First-principles data

| Crystal | Case | Functional | Remark | Average BEC of Pb along a [e] | Mean lead dynamical effective charge along the b axis [e] | Average c-axis Born charge of lead [e] | Average BEC of O along a [e] | Mean oxygen dynamical effective charge along the b axis [e] | Average c-axis Born charge of oxygen [e] |
|---|---|---|---|---|---|---|---|---|---|
| TiO2 (anatase, 8 f.u.) with Ti partially replaced by 1 Pb and 2 Ta | lowest-energy configuration found, zero stress, space group P2, axes of the ideal anatase cell with a ≤ b | PBEsol on r2SCAN+rVV10 geometries | not checked against measurements | 3.09 | 3.09 | 3.80 | -3.03 | -3.03 | -2.72 |